Relaxed structures from a DFT study of SiF2(CH3)2 adsorbed on Pt(111)

They can include metastable forms and reference structures, such as a clean host or a free molecule. Learned potentials proposed many of the starting structures, and made any amorphous part.

A slab (C2F2H6Pt76Si), relaxed in rev-vdW-DF2 with the first 38 atoms held:
87
Lattice="12.1874 0 0 -6.0937 10.5546 0 0 0 25" pbc="T T F"
Pt 0 0 6
Pt 4.811 0.555 6
Pt 9.622 1.111 6
Pt 2.245 1.667 6
Pt 7.056 2.222 6
Pt -0.321 2.777 6
Pt 4.49 3.333 6
Pt 9.301 3.889 6
Pt 1.924 4.444 6
Pt 6.735 5 6
Pt -0.641 5.555 6
Pt 4.169 6.111 6
Pt -3.207 6.666 6
Pt 1.604 7.222 6
Pt 6.414 7.777 6
Pt -0.962 8.333 6
Pt 3.849 8.888 6
Pt -3.528 9.444 6
Pt 1.283 9.999 6
Pt 3.207 0.37 8.283
Pt 8.018 0.926 8.283
Pt 0.641 1.481 8.283
Pt 5.452 2.037 8.283
Pt 10.263 2.592 8.283
Pt 2.886 3.148 8.283
Pt 7.697 3.703 8.283
Pt 0.321 4.259 8.283
Pt 5.132 4.814 8.283
Pt -2.245 5.37 8.283
Pt 2.566 5.925 8.283
Pt 7.377 6.481 8.283
Pt 0 7.036 8.283
Pt 4.811 7.592 8.283
Pt -2.566 8.147 8.283
Pt 2.245 8.703 8.283
Pt -5.132 9.258 8.283
Pt -0.321 9.814 8.283
Pt 4.49 10.369 8.283
Pt 1.608 0.183 10.543
Pt 6.417 0.738 10.542
Pt 11.229 1.294 10.543
Pt 3.853 1.849 10.544
Pt 8.663 2.405 10.544
Pt 1.288 2.96 10.542
Pt 6.096 3.517 10.543
Pt -1.28 4.072 10.542
Pt 3.531 4.627 10.543
Pt 8.34 5.184 10.543
Pt 0.965 5.737 10.543
Pt 5.775 6.294 10.543
Pt -1.602 6.848 10.544
Pt 3.209 7.403 10.543
Pt -4.167 7.96 10.543
Pt 0.643 8.513 10.543
Pt 5.455 9.071 10.543
Pt -1.921 9.625 10.543
Pt 2.889 10.181 10.543
Pt 0.011 0.006 12.835
Pt 4.816 0.562 12.838
Pt 9.632 1.116 12.833
Pt 2.253 1.674 12.838
Pt 7.059 2.23 12.836
Pt -0.31 2.786 12.834
Pt 4.496 3.341 12.838
Pt 9.31 3.902 12.836
Pt 1.932 4.452 12.838
Pt 6.742 5.009 12.839
Pt -0.632 5.565 12.838
Pt 4.177 6.117 12.838
Pt -3.199 6.676 12.839
Pt 1.612 7.229 12.838
Pt 6.423 7.784 12.838
Pt -0.954 8.341 12.839
Pt 3.858 8.893 12.835
Pt -3.52 9.451 12.838
Pt 1.289 10.004 12.835
H 6.864 2.157 15.404
H 9.41 4.065 15.4
F 9.718 1.005 15.821
C 7.108 1.867 16.445
C 9.618 3.752 16.442
H 6.791 0.823 16.584
H -1.479 3.768 16.584
Si 8.923 2.065 16.751
H 6.515 2.506 17.116
H 9.167 4.502 17.11
F 9.253 1.628 18.262

A slab (C2F2H6Pt76Si), relaxed in rev-vdW-DF2 with the first 38 atoms held:
87
Lattice="12.1874 0 0 -6.0937 10.5546 0 0 0 25" pbc="T T F"
Pt 0 0 6
Pt 4.811 0.555 6
Pt 9.622 1.111 6
Pt 2.245 1.667 6
Pt 7.056 2.222 6
Pt -0.321 2.777 6
Pt 4.49 3.333 6
Pt 9.301 3.889 6
Pt 1.924 4.444 6
Pt 6.735 5 6
Pt -0.641 5.555 6
Pt 4.169 6.111 6
Pt -3.207 6.666 6
Pt 1.604 7.222 6
Pt 6.414 7.777 6
Pt -0.962 8.333 6
Pt 3.849 8.888 6
Pt -3.528 9.444 6
Pt 1.283 9.999 6
Pt 3.207 0.37 8.283
Pt 8.018 0.926 8.283
Pt 0.641 1.481 8.283
Pt 5.452 2.037 8.283
Pt 10.263 2.592 8.283
Pt 2.886 3.148 8.283
Pt 7.697 3.703 8.283
Pt 0.321 4.259 8.283
Pt 5.132 4.814 8.283
Pt -2.245 5.37 8.283
Pt 2.566 5.925 8.283
Pt 7.377 6.481 8.283
Pt 0 7.036 8.283
Pt 4.811 7.592 8.283
Pt -2.566 8.147 8.283
Pt 2.245 8.703 8.283
Pt -5.132 9.258 8.283
Pt -0.321 9.814 8.283
Pt 4.49 10.369 8.283
Pt 1.607 0.184 10.543
Pt 6.418 0.739 10.543
Pt 11.23 1.294 10.543
Pt 3.851 1.851 10.542
Pt 8.663 2.404 10.543
Pt 1.286 2.961 10.543
Pt 6.097 3.516 10.544
Pt -1.28 4.07 10.543
Pt 3.531 4.628 10.543
Pt 8.342 5.181 10.543
Pt 0.966 5.737 10.543
Pt 5.777 6.293 10.544
Pt -1.6 6.848 10.542
Pt 3.212 7.405 10.543
Pt -4.166 7.959 10.543
Pt 0.645 8.515 10.543
Pt 5.458 9.071 10.543
Pt -1.92 9.627 10.544
Pt 2.892 10.182 10.541
Pt 0.009 0.008 12.839
Pt 4.82 0.568 12.837
Pt 9.633 1.12 12.838
Pt 2.253 1.675 12.838
Pt 7.067 2.233 12.839
Pt -0.311 2.785 12.838
Pt 4.5 3.343 12.838
Pt 9.311 3.897 12.838
Pt 1.935 4.45 12.838
Pt 6.744 5.008 12.838
Pt -0.63 5.56 12.835
Pt 4.18 6.118 12.839
Pt -3.199 6.673 12.835
Pt 1.616 7.226 12.835
Pt 6.424 7.785 12.838
Pt -0.953 8.338 12.834
Pt 3.861 8.895 12.837
Pt -3.521 9.451 12.836
Pt 1.297 10.009 12.835
H 4.866 0.749 15.399
H 1.625 9.887 15.421
F -0.998 8.246 15.824
C 4.727 0.415 16.446
C 1.428 9.539 16.453
H 3.652 0.248 16.605
H 1.914 8.56 16.574
Si -0.394 9.425 16.755
H 5.054 1.235 17.103
H 1.904 10.252 17.142
F -0.647 8.936 18.265

A slab (C2F2H6Pt76Si), relaxed in rev-vdW-DF2 with the first 38 atoms held:
87
Lattice="12.1874 0 0 -6.0937 10.5546 0 0 0 25" pbc="T T F"
Pt 0 0 6
Pt 4.811 0.555 6
Pt 9.622 1.111 6
Pt 2.245 1.667 6
Pt 7.056 2.222 6
Pt -0.321 2.777 6
Pt 4.49 3.333 6
Pt 9.301 3.889 6
Pt 1.924 4.444 6
Pt 6.735 5 6
Pt -0.641 5.555 6
Pt 4.169 6.111 6
Pt -3.207 6.666 6
Pt 1.604 7.222 6
Pt 6.414 7.777 6
Pt -0.962 8.333 6
Pt 3.849 8.888 6
Pt -3.528 9.444 6
Pt 1.283 9.999 6
Pt 3.207 0.37 8.283
Pt 8.018 0.926 8.283
Pt 0.641 1.481 8.283
Pt 5.452 2.037 8.283
Pt 10.263 2.592 8.283
Pt 2.886 3.148 8.283
Pt 7.697 3.703 8.283
Pt 0.321 4.259 8.283
Pt 5.132 4.814 8.283
Pt -2.245 5.37 8.283
Pt 2.566 5.925 8.283
Pt 7.377 6.481 8.283
Pt 0 7.036 8.283
Pt 4.811 7.592 8.283
Pt -2.566 8.147 8.283
Pt 2.245 8.703 8.283
Pt -5.132 9.258 8.283
Pt -0.321 9.814 8.283
Pt 4.49 10.369 8.283
Pt 1.606 0.182 10.542
Pt 6.419 0.739 10.543
Pt 11.228 1.294 10.543
Pt 3.852 1.85 10.542
Pt 8.664 2.405 10.544
Pt 1.286 2.96 10.544
Pt 6.099 3.516 10.542
Pt -1.28 4.072 10.543
Pt 3.532 4.627 10.542
Pt 8.342 5.183 10.543
Pt 0.964 5.739 10.543
Pt 5.777 6.293 10.543
Pt -1.601 6.85 10.543
Pt 3.21 7.404 10.544
Pt -4.167 7.959 10.543
Pt 0.644 8.516 10.543
Pt 5.455 9.069 10.543
Pt -1.921 9.627 10.543
Pt 2.89 10.181 10.543
Pt 0.007 0.005 12.835
Pt 4.822 0.562 12.835
Pt 9.628 1.118 12.838
Pt 2.256 1.672 12.833
Pt 7.065 2.23 12.838
Pt -0.317 2.786 12.837
Pt 4.502 3.342 12.834
Pt 9.307 3.897 12.839
Pt 1.934 4.458 12.835
Pt 6.744 5.008 12.838
Pt -0.634 5.565 12.839
Pt 4.18 6.121 12.837
Pt -3.199 6.673 12.838
Pt 1.612 7.232 12.839
Pt 6.424 7.785 12.838
Pt -0.953 8.34 12.838
Pt 3.857 8.897 12.839
Pt -3.518 9.449 12.835
Pt 1.292 10.007 12.838
H -0.447 2.789 15.399
H 2.158 4.618 15.404
F 2.358 1.543 15.819
C -0.216 2.503 16.443
C 2.363 4.291 16.442
H -0.575 1.474 16.595
H 3.455 4.262 16.574
Si 1.605 2.632 16.75
H -0.784 3.173 17.105
H 1.949 5.054 17.119
F 1.918 2.181 18.26

A slab (C2F2H6Pt76Si), relaxed in rev-vdW-DF2 with the first 38 atoms held:
87
Lattice="12.1874 0 0 -6.0937 10.5546 0 0 0 25" pbc="T T F"
Pt 0 0 6
Pt 4.811 0.555 6
Pt 9.622 1.111 6
Pt 2.245 1.667 6
Pt 7.056 2.222 6
Pt -0.321 2.777 6
Pt 4.49 3.333 6
Pt 9.301 3.889 6
Pt 1.924 4.444 6
Pt 6.735 5 6
Pt -0.641 5.555 6
Pt 4.169 6.111 6
Pt -3.207 6.666 6
Pt 1.604 7.222 6
Pt 6.414 7.777 6
Pt -0.962 8.333 6
Pt 3.849 8.888 6
Pt -3.528 9.444 6
Pt 1.283 9.999 6
Pt 3.207 0.37 8.283
Pt 8.018 0.926 8.283
Pt 0.641 1.481 8.283
Pt 5.452 2.037 8.283
Pt 10.263 2.592 8.283
Pt 2.886 3.148 8.283
Pt 7.697 3.703 8.283
Pt 0.321 4.259 8.283
Pt 5.132 4.814 8.283
Pt -2.245 5.37 8.283
Pt 2.566 5.925 8.283
Pt 7.377 6.481 8.283
Pt 0 7.036 8.283
Pt 4.811 7.592 8.283
Pt -2.566 8.147 8.283
Pt 2.245 8.703 8.283
Pt -5.132 9.258 8.283
Pt -0.321 9.814 8.283
Pt 4.49 10.369 8.283
Pt 1.608 0.183 10.543
Pt 6.418 0.739 10.543
Pt 11.23 1.293 10.543
Pt 3.852 1.85 10.543
Pt 8.663 2.405 10.542
Pt 1.287 2.96 10.543
Pt 6.096 3.517 10.543
Pt -1.28 4.07 10.544
Pt 3.531 4.627 10.543
Pt 8.341 5.182 10.543
Pt 0.965 5.736 10.543
Pt 5.776 6.294 10.544
Pt -1.6 6.847 10.543
Pt 3.211 7.404 10.542
Pt -4.165 7.96 10.543
Pt 0.645 8.514 10.542
Pt 5.457 9.071 10.543
Pt -1.921 9.626 10.543
Pt 2.89 10.182 10.544
Pt 0.012 0.007 12.839
Pt 4.817 0.564 12.836
Pt 9.634 1.123 12.836
Pt 2.254 1.674 12.838
Pt 7.064 2.232 12.835
Pt -0.31 2.786 12.838
Pt 4.499 3.34 12.838
Pt 9.311 3.898 12.837
Pt 1.934 4.451 12.838
Pt 6.745 5.007 12.839
Pt -0.632 5.562 12.838
Pt 4.18 6.115 12.838
Pt -3.198 6.673 12.838
Pt 1.613 7.226 12.835
Pt 6.426 7.783 12.838
Pt -0.955 8.338 12.835
Pt 3.862 8.892 12.836
Pt -3.519 9.451 12.838
Pt 1.289 10.006 12.834
H 9.642 1.305 15.403
H 3.976 8.705 15.398
F 1.158 9.925 15.832
C 9.276 1.232 16.446
C 3.61 8.677 16.443
H 8.519 2.017 16.59
H 3.095 7.717 16.592
Si 2.474 10.105 16.756
H 10.127 1.439 17.112
H 4.489 8.71 17.104
F 1.938 10.03 18.269

A slab (C2F2H6Pt76Si), relaxed in rev-vdW-DF2 with the first 38 atoms held:
87
Lattice="12.1874 0 0 -6.0937 10.5546 0 0 0 25" pbc="T T F"
Pt 0 0 6
Pt 4.811 0.555 6
Pt 9.622 1.111 6
Pt 2.245 1.667 6
Pt 7.056 2.222 6
Pt -0.321 2.777 6
Pt 4.49 3.333 6
Pt 9.301 3.889 6
Pt 1.924 4.444 6
Pt 6.735 5 6
Pt -0.641 5.555 6
Pt 4.169 6.111 6
Pt -3.207 6.666 6
Pt 1.604 7.222 6
Pt 6.414 7.777 6
Pt -0.962 8.333 6
Pt 3.849 8.888 6
Pt -3.528 9.444 6
Pt 1.283 9.999 6
Pt 3.207 0.37 8.283
Pt 8.018 0.926 8.283
Pt 0.641 1.481 8.283
Pt 5.452 2.037 8.283
Pt 10.263 2.592 8.283
Pt 2.886 3.148 8.283
Pt 7.697 3.703 8.283
Pt 0.321 4.259 8.283
Pt 5.132 4.814 8.283
Pt -2.245 5.37 8.283
Pt 2.566 5.925 8.283
Pt 7.377 6.481 8.283
Pt 0 7.036 8.283
Pt 4.811 7.592 8.283
Pt -2.566 8.147 8.283
Pt 2.245 8.703 8.283
Pt -5.132 9.258 8.283
Pt -0.321 9.814 8.283
Pt 4.49 10.369 8.283
Pt 1.607 0.182 10.543
Pt 6.418 0.738 10.544
Pt 11.228 1.293 10.542
Pt 3.854 1.85 10.543
Pt 8.663 2.404 10.543
Pt 1.287 2.961 10.543
Pt 6.099 3.516 10.543
Pt -1.279 4.072 10.544
Pt 3.533 4.627 10.542
Pt 8.342 5.184 10.543
Pt 0.966 5.739 10.543
Pt 5.777 6.293 10.543
Pt -1.601 6.85 10.542
Pt 3.211 7.404 10.544
Pt -4.167 7.961 10.543
Pt 0.644 8.515 10.544
Pt 5.455 9.07 10.543
Pt -1.921 9.627 10.543
Pt 2.889 10.18 10.543
Pt 0.011 0.006 12.835
Pt 4.821 0.564 12.839
Pt 9.629 1.118 12.835
Pt 2.257 1.671 12.835
Pt 7.065 2.23 12.838
Pt -0.312 2.783 12.833
Pt 4.502 3.34 12.837
Pt 9.306 3.896 12.836
Pt 1.938 4.454 12.835
Pt 6.744 5.008 12.839
Pt -0.633 5.568 12.837
Pt 4.18 6.12 12.838
Pt -3.2 6.674 12.838
Pt 1.614 7.233 12.839
Pt 6.424 7.785 12.838
Pt -0.953 8.343 12.838
Pt 3.858 8.897 12.838
Pt -3.518 9.45 12.838
Pt 1.292 10.008 12.838
H 2.184 4.432 15.398
H -0.74 5.689 15.401
F -0.321 2.644 15.824
C 2.017 4.094 16.439
C -0.864 5.339 16.444
H 2.571 3.154 16.578
H -1.927 5.1 16.592
Si 0.207 3.861 16.751
H 2.445 4.855 17.109
H -0.597 6.174 17.109
F -0.006 3.36 18.263
